[HSE06] iron-doped wurtzite AlN (8.33% of cation sites), fully relaxed, single Al44Fe4N48 SQS (remark: the same calculation in r2SCAN+rVV10 missed its lab check): electromechanical coupling coefficient k_t² = 6.5 %
[r2SCAN+rVV10] wurtzite AlN with In on 16.7% of the cation sites and La on 16.7% of the cation sites, stress-free, one quasi-random Al32In8La8N48 cell (remark: this method missed its lab check): electromechanical coupling coefficient k_t² = 4.1 %
[PBEsol] GaN (wurtzite), Sr content 4.17% and Ge content 4.17% of cation sites, fully relaxed, single Ga44Sr2Ge2N48 SQS (remark: not checked against measurements): electromechanical coupling coefficient k_t² = 1.5 %